Relaxed structures from a DFT study of the aqueous cleavage of the Si-N bond of SiF3-NHSiH3 (a cluster model of silicon nitride) by H3PO4; 3 further explicit waters

They can include metastable forms and fragments. Learned potentials proposed many of the starting structures.

An intermediate (3 F, 13 H, 1 N, 7 O, 1 P and 2 Si atoms, singlet), relaxed in B3LYP-D4 in a continuum of water:
27
pbc="F F F"
F -2.155 2.31 0.109
Si -0.726 1.949 0.807
F -1.185 2.734 2.23
F 0.428 3.092 0.539
N -0.421 0.486 1.627
Si -0.59 0.157 3.321
O 0.78 0.417 -2.963
P 1.034 1.091 -1.608
O 1.596 2.504 -2.006
O 2.161 0.399 -0.804
O -0.25 1.188 -0.801
O 1.732 -1.902 0.126
O -0.726 -1.543 -3.077
O -0.886 -2.407 -0.507
H -1.491 -1.869 0.031
H -0.191 -1.261 3.515
H -1.984 0.321 3.804
H 0.286 1.009 4.165
H -0.09 -0.292 1.064
H 1.63 3.139 -1.265
H 1.969 -0.549 -0.402
H 1.827 -1.916 1.092
H 0.789 -2.144 -0.052
H 0.116 -0.423 -3.008
H -1.608 -1.285 -3.39
H -1.192 -3.322 -0.396
H -0.855 -1.882 -2.153
